Computed values

LAK on r2SCAN geometries run on amorphous InGaZnO4 with a low mass density of 5.53 g cm⁻³, nearest metal to an H on metal at an O vacancy holding two H (charge 0) (remark: such values missed their lab check; a learned potential made the glass; some sites include a lasting rearrangement of the glass) finished: ⁶⁷Zn nuclear quadrupole coupling constant C_Q (mean absolute value, 4 sites with Zn in that position) = 21.3 MHz, lowest absolute value of C_Q(⁶⁷Zn) across 4 Zn-occupied sites = 6.3 MHz, 4-site maximum of the magnitude of C_Q = eQV_zz/h for Zn-67 where the atom in question is Zn = 47.2 MHz, SD (1σ) of abs(C_Q) for ⁶⁷Zn over 4 Zn sites = 17.9 MHz, mean abs(C_Q) of ⁷¹Ga for 6 sites with Ga as that atom = 14.3 MHz, smallest magnitude of the ⁷¹Ga quadrupole coupling constant C_Q over 6 sites where the metal is Ga = 7.2 MHz